Simulation summary

Q: What does DFT (r2SCAN) give for an O atom (bonded to 3 Ga; to 4 Ga without the defect; 1.59 Å from the defect) at an O vacancy (charge 0; the missing O was bonded to 1 In and 2 Ga; nearest metals Ga at 1.7 Å, In at 1.8 Å, Ga at 2.4 Å, Ga at 3.4 Å and Ga at 3.4 Å) in indium gallium oxide (amorphous, 1 In per 2 Ga) (remark: not checked against measurements; a learned potential made the glass; it may ionize in a larger cell; with the core hole its sign may differ)?
A: The initial-state O 1s binding-energy shift (relative to its element's mean in the defect-free film) is 0.07 eV and the initial-state O 1s binding-energy shift (relative to the same atom without the defect) is 0.34 eV.

Task: estimate the DFT (r2SCAN) result for an O atom (bonded to 1 Ga and 3 Zn; 3.77 Å from the defect) at an O vacancy holding one H (charge -1; as H on metal; the missing O was bonded to 1 Ga and 3 Zn; nearest metals Ga at 1.7 Å, Zn at 1.9 Å, Zn at 2.1 Å, Zn at 2.3 Å and Ga at 3.5 Å) in gallium zinc oxide (amorphous, 1 Ga per 2 Zn) (remark: not checked against measurements; a learned potential made the glass; metals trap two of the electrons, and in HSE06 such forms are almost never as stable as charge +1; without the cell's charged background, about 0.2 eV higher per unit of positive charge; with the core hole its sign may differ).
Answer: initial-state O 1s binding-energy shift (relative to its element's mean in the defect-free film) 0.15 eV and initial-state O 1s binding-energy shift (relative to the same atom without the defect) -0.06 eV